Computed values

Calculations on tantalum nickel sulfide (Ta2NiS6) (P-3m1) with r²SCAN+rVV10 yield a density of 6.10 g/cm³, an energy above competing phases of 61 meV/atom, a cohesive energy of 5.37 eV/atom and a states at Fermi level of 0.43 per eV per atom.

Calculations on TmBN2 (R-3m) with DFT (r2SCAN) yield a density of 6.44 g/cm³ and an energy above competing phases of 96 meV/atom.

In experiments on MgAl2O4 (Fd-3m), the cohesive energy is 6.101 eV per atom. In experiments on MgAl2O4 (spinel, Fd-3m), the density is 3.58 g/cm³ (transparent ceramic). Calculations on magnesium aluminium oxide (MgAl2O4) (R-3) with DFT (r2SCAN) yield a density of 2.78 g/cm³, an energy above competing phases of 50 meV/atom and a cohesive energy of 6.10 eV/atom.

With DFT (r2SCAN), we obtain for calcium titanium oxide (Ca2TiO3) (Immm) a density of 3.67 g/cm³, an energy above competing phases of 82 meV/atom, a cohesive energy of 5.89 eV/atom and a states at Fermi level of 0.10 per eV per atom.